crystal  space group  system  functional  remark  result
gas-phase reaction SiCl3(OtBu) → SiCl2(OtBu) + Cl  -  -  r2SCAN-D4//PBE0-D3(BJ)  -  bond dissociation enthalpy at 298 K 454.2 kJ/mol
H atom transfer from adsorbed SiH₂ to the Si-terminated Mo₃Si(110) surface, leaving SiH*  -  -  harmonic transition-state theory on optB88-vdW//rev-vdW-DF2  the same calculation in rev-vdW-DF2 missed its lab check on barriers  lg(k_fwd/s⁻¹) at 200 °C 10.1; lg(k_fwd/s⁻¹) at 300 °C 10.7; lg(k_fwd/s⁻¹) at 400 °C 11.1
MoO₂I₂ adsorbed on the Mo(110) surface  -  -  rev-vdW-DF2  -  shortest bond from adsorbate Mo to surface Mo 2.50 Å; shortest I–Mo bond length between adsorbate and surface 2.91 Å; shortest O–Mo bond length between adsorbate and surface 2.10 Å; longest Mo-I bond length in the adsorbate 2.87 Å; Mo–O bond length in the adsorbate 2.14 Å
gas-phase ion-pair formation e⁻ + MoCl3(NCMe)2 → MoCl3(NCMe)⁻ + MeCN⁺ + e⁻  -  NCMe: acetonitrile  ωB97M-V//ωB97X-D3(BJ)  not checked against measurements  E_th (thermochemical, 0 K) 10.64 eV
bare Ru(0001)  -  band of the antisymmetric deformation of CH3 bonded to N (mixed with the umbrella of CH3 bonded to N; the higher in wavenumber of 2 such; 2 modes per cell) at the reacting site before the step NMe2* + H* → HNMe2 (earlier: HNMe2 dissociates at a bond to H), 1.0 nm² cell  rev-vdW-DF2  such values missed their lab check in r2SCAN+rVV10  intensity-weighted mean harmonic frequency 1438 cm^-1
gaseous SnCl3⁻  -  singlet, anion of: tin trichloride  ωB97X-D3(BJ)  -  Sn–Cl interatomic distance (central atom to ligand) 2.452 Å; Cl–Sn–Cl angle 96 deg
2H-WSe2  P63/mmc  interstitial B  r2SCAN+rVV10  -  QTAIM charge of the B atom with the defect in the +1 charge state -0.15 e; QTAIM charge of the B atom with the defect in the 0 charge state -0.11 e; QTAIM charge of the B atom with the defect in the -1 charge state -0.06 e
RuAl  Pm-3m  Cu on Al's site  optB86b-vdW on r2SCAN geometries  not checked against measurements  Cu impurity formation energy, referenced to bulk Cu and bulk Al 2.24 eV
2H-molybdenum disulphide  -  Li_Mo defect  r2SCAN+rVV10 with HSE06 band edges  a lower state may be missing  (−1/−2) double acceptor level above the valence band 0.95 eV; (−1/−2) double acceptor level below the conduction band 0.53 eV
polar Pca2₁ phase of Hf₀.₅Zr₀.₅O₂ with 6.25 cat.% Si  -  (111)-oriented film at -2% biaxial strain, single Hf₁₅Zr₁₅Si₂O₆₄ special quasirandom structure  r2SCAN+rVV10  -  effective number of nearest neighbors of Si 5.2; average bond length of Si 1.787 Å; effective number of nearest neighbors of Hf 6.3; average bond length of Hf 2.101 Å; effective number of nearest neighbors of Zr 6.5; average bond length of Zr 2.123 Å
rutile cell of 8 TiO₂ formula units with 2 Ti replaced with Y and 1 O atom removed  -  most energetically favorable configuration examined, (101) film epitaxially constrained to the RuO₂ lattice, symmetry P1  r2SCAN+rVV10  not checked against measurements; the rutile cell is partly reconstructed  strain energy with respect to the stress-free structure 93.3 meV per formula unit; average biaxial stress (+ tensile, − compressive) -4.1 GPa; in-plane strain ε_a imposed through the basal lattice constant (tensile > 0) -5.73 %; in-plane strain ε_c imposed through lattice constant c (tensile > 0) -0.98 %
gaseous AsHBr  -  name: bromohydridoarsenic  ωB97M-V without VV10//ωB97X-D3(BJ)  not checked against measurements  mean static electronic polarisability 8.19 Å3
amorphous Ga-Zn mixed oxide with a molar Ga-to-Zn ratio of 1:1  -  H atom (neighbours Zn at 1.72 Å (which has 5 O), Zn at 1.81 Å (4 O); nearest O at 2.49 and 2.53 Å) with the most spin in its sphere at interstitial H (charge 0; as H on metal; nearest metals Zn at 1.7 Å, Zn at 1.8 Å, Ga at 3.2 Å, Ga at 3.3 Å and Ga at 3.3 Å)  HSE06 on r2SCAN geometries  a learned potential made the glass; the structure isn't a minimum in HSE06; this form is never the stable one in HSE06  site-projected s spin magnetisation (PAW sphere) 0.228 electrons
HfSiO4  I41/amd  Si on Hf's site, charge +2, spin 1, about C1 symmetry, nucleus: O with 1 Si at 1.57 Å and 1 Hf at 2.06 Å, 2.85 Å from the atom with the most spin  PBEsol on HSE06 geometries  a lower, rearranged state exists  ¹⁷O A_iso -6.53 MHz; b(¹⁷O) in A∥ = a + 2b -10.1 MHz; ¹⁷O nuclear quadrupole coupling e²Qq/h -2.14 MHz; site spin magnetisation (Voronoi-cell integration) 0.163 electrons
AlHMe2 adsorbed on fluorinated monoclinic HfO2(-111), with 18.3 F per nm²  -  coverage 0.76 per nm², reacted: split into AlCH3 (on F) and CH4 (unbound), 1 Al-H and 1 Al-C bonds opened and 1 C-H bond formed  ωB97M-V//r2SCAN+rVV10  not checked against measurements; counts from the monomer, though the vapour can be largely dimers; the surface is metastable, as it has a lower form; other products may be lower  reactive adsorption energy from the gas (negative if exothermic) -1.52 eV
In-Ga-Zn oxide (amorphous, 1:3:6 metal atomic ratio)  -  In atom (bonded to 5 O; 3.83 Å from the defect) at an O vacancy (charge 0; the missing O was bonded to 2 Ga and 1 Zn; nearest metals Ga at 1.3 Å, Ga at 1.3 Å, Zn at 3.0 Å, Zn at 3.0 Å and Zn at 3.5 Å)  DFT-r2SCAN  not checked against measurements; a learned potential made the glass; includes a lasting rearrangement of the glass; with the core hole its sign may differ  initial-state In 1s core-level shift (CLS) from the mean In binding energy in the defect-free film 0.03 eV; ΔE_B(In 1s, initial state) with respect to the same site in the defect-free cell -0.17 eV